indium zinc oxide (amorphous, 1 In per 2 Zn), O atom (bonded to 1 In and 3 Zn; 3.81 Å from the defect) at interstitial H (charge -1; as a hydroxyl; nearest metals Zn at 2.5 Å, In at 2.8 Å, Zn at 2.9 Å, Zn at 3.1 Å and In at 3.1 Å) / HSE06 on r²SCAN geometries (remark: such values missed their lab check; a learned potential made the glass; it may ionize in a larger cell; metals trap two of the electrons, and in HSE06 such forms are almost never as stable as charge +1) / quadrupole coupling C_Q of ¹⁷O: 4.00 MHz
amorphous In-Ga-Zn oxide (In:Ga:Zn = 1:1:2), O atom (bonded to 1 In, 1 Ga and 1 Zn at 1.82 to 2.12 Å), defect-free, quenched sample 7 / r²SCAN with semicore states (remark: such values missed their lab check; a learned potential made the glass) / quadrupole coupling C_Q of ¹⁷O: 5.38 MHz
gallium zinc oxide (amorphous, 1 Ga per 5 Zn), O atom (bonded to 1 Ga and 3 Zn; 2.78 Å from the defect) (the lower in coupling of 2 such) at an O vacancy holding one H (charge -1; as H on metal; the missing O was bonded to 2 Ga and 1 Zn; nearest metals Ga at 1.6 Å, Zn at 2.0 Å, Ga at 2.9 Å, Zn at 3.0 Å and Zn at 3.3 Å) / LAK on r²SCAN geometries (remark: such values missed their lab check; a learned potential made the glass; metals trap two of the electrons, and in HSE06 such forms are almost never as stable as charge +1) / quadrupole coupling C_Q of ¹⁷O: -3.34 MHz
gallium zinc oxide (amorphous, 1 Ga per 2 Zn), O atom (bonded to 1 Ga and 2 Zn at 1.85 to 1.93 Å), pristine, quenched model 7 / r²SCAN with semicore states (remark: such values missed their lab check; a learned potential made the glass) / quadrupole coupling C_Q of ¹⁷O: 4.80 MHz